DFT results

crystal, case, method, remark, "substitution energy (I taken from gaseous HI minus ½ H2, Si returned to solid Si) [eV]", "segregation energy (from the like site 4.6 Å deep, negative if this site is favored) [eV]"
I in place of one Si atom 2.8 Å below the Si/Ti-terminated C54-TiSi2(131) surface, axes a < b < c, r²SCAN+rVV10 on rescaled rev-vdW-DF2 geometries, the same calculation in rev-vdW-DF2 missed its lab check on pure metals, 2.44, 0.09